{"formula": "tetragonal NpIr2Ge2", "sg": "I4/mmm", "xc": "DFT (LDA)", "volume [Å³/atom]": 16.9}